HfPtTe4 [P2/m, monoclinic] / rev-vdW-DF2 / volume 28.3 Å³/atom